DFT results

Task: estimate the DFT-HSE06 result for electrons in HoP in Fm-3m.
Answer: highest power factor over relaxation time (300 K) 2.9 ×10¹⁰ W/(m K² s), highest power factor over relaxation time (600 K) 10 ×10¹⁰ W/(m K² s) and highest power factor over relaxation time (900 K) 21 ×10¹⁰ W/(m K² s)

Task: estimate the r2SCAN + SOC result for holes in Ba3Ag2S4 in C2/m.
Answer: highest power factor over relaxation time (300 K) 8.5 ×10¹⁰ W/(m K² s), highest power factor over relaxation time (600 K) 21 ×10¹⁰ W/(m K² s) and highest power factor over relaxation time (900 K) 32 ×10¹⁰ W/(m K² s)

Task: estimate the r2SCAN + SOC result for electrons in iron arsenide FeAs₄ in #12 (remark: The undoped crystal's own electrons and holes change the coefficient by 10 μV/K or more up to 10¹⁸ per cm³ at 300 K, up to 10¹⁹ at 600 K and up to 10²⁰ at 900 K, and the second set's often at heavier doping and lower temperature too. Those values, of which some even have their sign reversed, hang on the gap, and on giving electrons and holes the same relaxation time. r2SCAN usually makes a gap too narrow. HSE06 gives these bands a gap of 0.66 eV).
Answer: highest power factor over relaxation time (300 K) 26 ×10¹⁰ W/(m K² s), highest power factor over relaxation time (600 K) 75 ×10¹⁰ W/(m K² s) and highest power factor over relaxation time (900 K) 120 ×10¹⁰ W/(m K² s)

Q: What does r2SCAN + SOC give for electrons in Ag2Ti4O9 in C2/m?
A: The highest power factor over relaxation time (300 K) is 6.0 ×10¹⁰ W/(m K² s), the highest power factor over relaxation time (600 K) is 7.4 ×10¹⁰ W/(m K² s) and the highest power factor over relaxation time (900 K) is 8.1 ×10¹⁰ W/(m K² s).

Task: estimate the r2SCAN + SOC result for electrons in Ag₂ZnSnTeS₃ in #8 (remark: The undoped crystal's own electrons and holes change the coefficient by 10 μV/K or more up to 10¹⁸ per cm³ at 600 K and up to 10¹⁹ at 900 K, and the second set's often at heavier doping and lower temperature too. Those values hang on the gap, and on giving electrons and holes the same relaxation time. r2SCAN usually makes a gap too narrow. HSE06 gives these bands a gap of 0.89 eV).
Answer: highest power factor over relaxation time (300 K) 2.6 ×10¹⁰ W/(m K² s), highest power factor over relaxation time (600 K) 9.3 ×10¹⁰ W/(m K² s) and highest power factor over relaxation time (900 K) 19 ×10¹⁰ W/(m K² s)

Task: estimate the r2SCAN + SOC result for holes in 1T-HfTe2 in P-3m1 (remark: The undoped crystal's own electrons and holes change the coefficient by 10 μV/K or more up to 10²⁰ per cm³ at 300 K, up to 10²⁰ at 600 K and up to 10²¹ at 900 K, and the second set's often at heavier doping and lower temperature too. Those values, of which some even have their sign reversed, hang on the overlap, and on giving electrons and holes the same relaxation time. r2SCAN can close a real gap. HSE06 gives these bands no gap).
Answer: highest power factor over relaxation time (300 K) 1.4 ×10¹⁰ W/(m K² s), highest power factor over relaxation time (600 K) 4.4 ×10¹⁰ W/(m K² s) and highest power factor over relaxation time (900 K) 5.8 ×10¹⁰ W/(m K² s)

Task: estimate the HSE06 + SOC result for electrons in barium gold fluoride BaAu₂F₈ in #82 (remark: The electrons are so heavy that they may hop rather than move in bands, which the calculation assumes).
Answer: highest power factor over relaxation time (300 K) 4.8 ×10¹⁰ W/(m K² s), highest power factor over relaxation time (600 K) 5.1 ×10¹⁰ W/(m K² s) and highest power factor over relaxation time (900 K) 4.3 ×10¹⁰ W/(m K² s)

Task: estimate the r2SCAN + SOC result for electrons in Rb2Hg2PdCl8 in C2/m.
Answer: highest power factor over relaxation time (300 K) 13 ×10¹⁰ W/(m K² s), highest power factor over relaxation time (600 K) 17 ×10¹⁰ W/(m K² s) and highest power factor over relaxation time (900 K) 18 ×10¹⁰ W/(m K² s)